DFT results

Zr₂TiPdTe₈ [Pm], sheet, 1 layer | optB88-vdW | E_vac − E_F 4.81 eV
SnSi₅Ge₆ [P2], neutral silicon self-interstitial (Siᵢ), 24-atom cell | PBE0 (remark: doubtful) | calculated widest DOS gap near the Fermi level E_F 0.440 eV | calculated E_LUMO − E_HOMO 0.000 eV | total magnetic moment per cell 0.001 μB
Hf₂PtS₂Te₄ [Cm] | r²SCAN+D3(BJ) | average distance d_avg from Te to the 3 nearest atoms 2.823 Å
ScNbCo₂Sb₂ [Pmn2₁] | rVV10 (remark: doubtful: it includes the strain energy of another functional's geometry) | E_form -0.51 eV atom⁻¹
zinc monoxide (ZnO) [F-43m], palladium incorporated on the zinc sublattice (Pd_Zn), 1 in 16 | r²SCAN | length of lattice vector a 4.576 Å | ⟨d⟩ from the doped site to its 4 NNs 2.153 Å | ΔV/V (per-atom volumes) 1.510 %
boron monoselenide (BSe), neutral boron-site vacancy (V_B) in a sheet, 36-atom cell, B-rich | r²SCAN | E_f 2.17 eV
CaPd₄P₂(001) surface [P4₂/mnm], 9.2 Å film | r²SCAN+D3(BJ) | E_vac − E_F 4.16 eV
Pb2HfSnO6 [R3], Ga substituting for Pb (site 1 of 2), 1 in 6 | vdW-DF-cx (remark: doubtful: it includes the strain energy of another functional's geometry) | energy of substitution 1.41 eV
MgInAl [P4/nmm], (100) surface, 6.2 Å film | HSE12s (remark: doubtful) | density of states N(E) averaged over approximately E_F ± 0.2 eV 0.348 states/eV per atom
GdTlSe2 [R-3m], (11-20) surface, 8.3 Å film | PBEsol | VBM depth below vacuum 4.49 eV
TaNb₃C₂ [Pmn2₁], neutral niobium-on-tantalum antisite defect (Nb_Ta), 24-atom cell | mBEEF | density of states N(E) averaged over approximately E_F ± 0.4 eV 0.367 states/eV per atom
Hf₂S₃Se [P-3m1] | vdW-DF3-opt2 (remark: doubtful: it includes the strain energy of another functional's geometry) | E_form -1.64 eV atom⁻¹
AgGa2Al5 [C2/m], neutral Ga vacancy, 32-atom cell | LDA | density of states N(E) averaged over approximately E_F ± 0.4 eV 0.370 states/eV per atom
Sr₃Fe₂SnO₉ [P-3], neutral iron-site vacancy (V_Fe), 45-atom cell | PBEsol | density of states N(E) averaged over approximately E_F ± 0.4 eV 0.197 states/eV per atom | spin polarisation near the Fermi level -15.68 % | total magnetic moment per cell 15.9 μB | maximum local spin moment 2.448 μB
orthorhombic dicadmium stannate, silver incorporated on the cadmium sublattice (Ag_Cd), 1 in 8 | PBEsol | total magnetic moment per cell 0.988 μB | maximum local spin moment 0.377 μB
Ba2Ag4SnGe3 [P-4m2], neutral Ge interstitial, 30-atom cell | HSE06 | density of states N(E) averaged over approximately E_F ± 0.4 eV 0.339 states/eV per atom
KAgO2 [Pmmm], neutral K vacancy, 32-atom cell | HSE06 (remark: doubtful: a hybrid seldom loses a moment, so this one has probably kept a false state from its start) | calculated widest DOS gap near the Fermi level E_F 2.186 eV | calculated E_LUMO − E_HOMO 0.000 eV | total magnetic moment per cell 0.000 μB | maximum local spin moment 0.000 μB
ScZn₂Ga₂(100) surface [I4/mmm], 5.9 Å film | LDA (remark: doubtful: it includes the strain energy of another functional's geometry) | surface energy σ 1.54 J/m2
In₃NAsSb [Imm2], aluminum incorporated on the indium sublattice (Al_In) (site 1 of 3), 1 in 15 | r²SCAN | length of lattice vector a 4.161 Å | b lattice parameter 4.132 Å | cell parameter along the c axis 17.36 Å | ⟨d⟩ from the doped site to its 2 NNs 1.949 Å | ΔV/V (per-atom volumes) -1.790 %
triiron silicide (Fe₃Si) [P6₃/mmc], (0001) face, 6.1 Å film | r²SCAN | magnetization M 1.94 μ_B/atom
Mn₂Fe(100) surface [C2/m], 4.3 Å film | HISS | calculated band gap E_g 0.00 eV
Cd₂HgSe₃ [Imm2], lithium incorporated on the mercury sublattice (Li_Hg), 1 in 5 | PBEsol+D3 (remark: doubtful: it includes the strain energy of another functional's geometry) | energy of substitution -1.03 eV
Mg₃Au₂Zn₄ [C2/m] | PBEsol | lowest optical-branch frequency at the BZ center (negative for an imaginary mode) 59.23 1/cm
Cu₂NiSiO₅ [C2/m] | r²SCAN | maximum local spin moment 1.699 μB
ScAu3O6 [P-1], P substituting for O (site 2 of 3), 5.56% P | r²SCAN+rVV10 | total magnetic moment per cell 1 μB | maximum local spin moment 0.353 μB
Co₃Cu₄Al₇ [P4/mmm], zinc incorporated on the aluminum sublattice (Zn_Al) (site 1 of 4), 14.3% Zn | HSE06 (remark: doubtful: the cell isn't fully relaxed) | density of states N(E) averaged over approximately E_F ± 0.4 eV 0.198 states/eV per atom | spin polarisation near the Fermi level -10.32 % | total magnetic moment per cell 3.192 μB | maximum local spin moment 1.749 μB
AuSnSb [P3m1], neutral tin-on-gold antisite defect (Sn_Au), 27-atom cell | r²SCAN | mean outward NN displacement Δr around the defect 0.185 Å | maximum atomic displacement in the host lattice 0.235 Å
CaAu₂In₂, (100) film, about 9 Å thick (on the ordered crystal's own axes) | PBEsol | density of states N(E) averaged over approximately E_F ± 0.2 eV 0.611 states/eV per atom
CsAcS2 [R-3m], (11-20) surface, 6.6 Å film | PBEsol | surface energy σ 0.66 J/m2
WMo₂ReSe₈ [Pm] | optB86b-vdW | density of states N(E) averaged over approximately E_F ± 0.4 eV 0.490 states/eV per atom
Mg₆Ag₂Ga [P-3m1], neutral gallium-on-silver antisite defect (Ga_Ag), 36-atom cell | r²SCAN | density of states N(E) averaged over approximately E_F ± 0.4 eV 0.290 states/eV per atom
Ag₄Cu(110) surface [Pmmm], 6.8 Å film | EAM (force field) | surface energy σ 0.88 J/m2